Simulation summary

* InAs [Pmmn]: DFT (PBE) density of states N(E) averaged over approximately EF ± 0.2 eV 0.359 states/eV per atom, energy difference ΔE with respect to the zincblende phase 263.8 meV per atom
* AuCrTe₂ [P3̄m1], -2% equibiaxial strain in (112̄0): DFT (PBE) density of states N(E) averaged over approximately EF ± 0.2 eV 0.367 states/eV per atom, Fermi-surface average of vF 5.134 10⁵ m/s, near-EF spin polarization 25.75 %, maximum site-projected spin moment 3.197 μ_B, E_strained − E_unstrained 4.807 meV per atom, average of the two in-plane principal stresses (tension taken as positive) -1.568 GPa
* Si₅C₄Ge [I4̄m2], ε_[001] = +1%, uniaxial: SCAN density of states N(E) averaged over approximately EF ± 0.2 eV 0.141 states/eV per atom
* Ag2NiSn [Fm-3m], at 3 GPa: DFT (PBE) density of states N(E) averaged over approximately EF ± 0.2 eV 0.472 states/eV per atom, Fermi-surface average of vF 6.911 10⁵ m/s
* In₂Fe₂CSe [P4mm]: DFT (PBEsol) density of states N(E) averaged over approximately EF ± 0.2 eV 0.522 states/eV per atom
* Ni₃Al₄ [C2/m]: WC density of states N(E) averaged over approximately EF ± 0.2 eV 0.504 states/eV per atom
* Li2Ca [Fd-3m]: vdW-DF-cx density of states N(E) averaged over approximately EF ± 0.2 eV 0.852 states/eV per atom
* HfZrTi₂Si₄ [Pmmm]: r2SCAN meta-GGA density of states N(E) averaged over approximately EF ± 0.2 eV 0.524 states/eV per atom
* CaNiGeH [P4/nmm]: r2SCAN meta-GGA density of states N(E) averaged over approximately EF ± 0.2 eV 0.335 states/eV per atom
* Y₂Au₂MgSn [P3m1]: DFT (PBE) density of states N(E) averaged over approximately EF ± 0.2 eV 0.776 states/eV per atom
* Fe₃Co₂Ni [P3̄m1]: DFT (PBEsol) density of states N(E) averaged over approximately EF ± 0.2 eV 1.212 states/eV per atom, near-EF spin polarization -75.75 %, maximum site-projected spin moment 2.699 μ_B
* MnCoGa2 [Fm-3m]: DFT (PBE) density of states N(E) averaged over approximately EF ± 0.2 eV 0.926 states/eV per atom, Fermi-surface average of vF 2.792 10⁵ m/s, near-EF spin polarization -40.50 %, maximum site-projected spin moment 2.983 μ_B